Simulation summary

Q: What does PBEsol with spin–orbit coupling give for YTe$_{2}$ in P4/nmm?
A: The electron–phonon coupling constant λ is 0.45, the proportion of the total e-ph coupling strength λ carried by the three lowest-lying branches is 43 %, the critical temperature for superconductivity is 0.37 K, the anisotropic superconducting transition temperature is 0.85 K, the Tc (McMillan) is 0.42 K and the superconducting transition temperature from the Allen–Dynes formula is 0.43 K.

Task: estimate the r2SCAN and HSE06 result for Gadox (Gd$_{2}$O$_{2}$S).
Answer: clamped-ion dielectric permittivity ε(∞) 4.71, vibrational part of the static dielectric constant 9.20, real part of the refractive index 2.17, optical birefringence 0.002, electronic zero-frequency reflectivity R(0) 0.136 and high-frequency polarizability α$_{∞}$ 11.3 Å³ per formula unit
As measured, Gd2O2S (P-3m1) has a refractive index of 2.2.

Q: What does DFT (r2SCAN) give for Al$_{4}$La in I4/mmm?
A: The formation energy from the elements is -0.38 eV per atom.
Experimentally, Al4La (phase not stated) has a formation enthalpy of -42.2 kcal/mol (298 K).

Q: What does HSE06 with spin–orbit coupling give for p-type conduction in half-Heusler SnIrNb?
A: The highest power factor normalised by the relaxation time at 300 K with a Seebeck coefficient of magnitude no less than 100 microvolts per K is 32 ×10¹⁰ W/(m K² s).

Q: What does DFT (r2SCAN) give for Ca$_{10}$P$_{6}$O$_{24}$S in P$\bar{3}$ (at 300 K)?
A: The median heat-carrier MFP is 4.7 nm, the median speed of heat-carrying phonons is 2.7 km/s and the thermal-conductivity-weighted median phonon lifetime is 1.4 ps.

Q: What does r2SCAN+rVV10 give for Ag$_{2}$BaGeSe$_{3}$S in P1?
A: The specific isochoric heat capacity c$_{v}$ at T = 298 K is 0.274 J g⁻¹ K⁻¹.

Q: What does r2SCAN+rVV10 give for ScNaRb$_{2}$Br$_{6}$ in Fm$\bar{3}$m (remark: has imaginary modes)?
A: The softest phonon mode frequency (negative if unstable) is -31 cm^-1, the ω$_{max}$ is 290 cm^-1 and the highest zone-center longitudinal optical phonon frequency is 290 cm^-1.

Q: What does r2SCAN+rVV10 give for TeSe$_{2}$ in C2 (at 600 K)?
A: The a-axis phonon thermal conductivity κ$_{ph}$ is 0.54 W/mK, the lattice thermal conductivity along the b axis is 0.76 W/mK and the lattice thermal conductivity κ$_{l}$ in the c direction is 1.8 W/mK.

Task: estimate the DFT (r2SCAN) result for zinc-blende GeSi.
Answer: ω$_{max}$ 415 cm^-1, first moment of the normalized phonon density of states 264 cm^-1, first-moment Debye temperature 507 K, maximum phonon gap 100 cm^-1, E$_{ZPE}$ 49.1 meV atom⁻¹ and specific isochoric heat capacity c$_{v}$ at T = 298 K 0.424 J g⁻¹ K⁻¹

Q: What does DFT (r2SCAN) give for InGaAl2O6 in C2/c?
A: The volume per atom is 11.6 A^3/atom.

Task: estimate the DFT (r2SCAN) result for CoB in Pnma (at 600 K).
Answer: 100 × F$_{cubic}$/F$_{harmonic}$ at classical thermal displacements 20, percentage contribution of four-phonon processes to the scattering of heat-carrying phonons 10 and off-diagonal contribution to lattice thermal conductivity in percent 2

Q: What does r2SCAN with spin–orbit coupling give for holes in RbNdSe2 in R-3m?
A: The Seebeck coefficient at 300 K and a carrier concentration of 1e+18 cm⁻³ is 453 μV K⁻¹, the Seebeck coefficient at 300 K and a carrier concentration of 1e+19 cm⁻³ is 262 μV K⁻¹, the Seebeck coefficient at 300 K and a carrier concentration of 1e+20 cm⁻³ is 111 μV K⁻¹ and the Seebeck coefficient at 300 K and a carrier concentration of 1e+21 cm⁻³ is 39 μV K⁻¹.

Q: What does r2SCAN+rVV10 give for PtSeS in P2$_{1}$/m (at 600 K)?
A: The 100 × F$_{cubic}$/F$_{harmonic}$ at classical thermal displacements is 19, the percentage contribution of four-phonon processes to the scattering of heat-carrying phonons is 8 and the off-diagonal contribution to lattice thermal conductivity in percent is 0.00.

Q: What does r2SCAN+rVV10 give for SnMnTl$_{2}$Te$_{4}$ in I$\bar{4}$2m (at 300 K)?
A: The 100 × F$_{cubic}$/F$_{harmonic}$ at classical thermal displacements is 22, the percentage contribution of four-phonon processes to the scattering of heat-carrying phonons is 30 and the off-diagonal contribution to lattice thermal conductivity in percent is 18.

Task: estimate the hybrid DFT (HSE06) result for ilmenite SnMgO$_{3}$.
Answer: clamped-ion dielectric permittivity ε(∞) 3.45, real part of the refractive index 1.86, optical birefringence 0.085, electronic zero-frequency reflectivity R(0) 0.090 and high-frequency polarizability α$_{∞}$ 6.06 Å³ per formula unit

Q: What does PBEsol with spin–orbit coupling give for full-Heusler Ni2HfSn in Fm-3m?
A: The electron–phonon coupling constant λ is 0.54, the proportion of the total e-ph coupling strength λ carried by the three lowest-lying branches is 64 %, the critical temperature for superconductivity is 1.0 K, the anisotropic superconducting transition temperature is 1.1 K, the Tc (McMillan) is 1.2 K and the superconducting transition temperature from the Allen–Dynes formula is 1.2 K.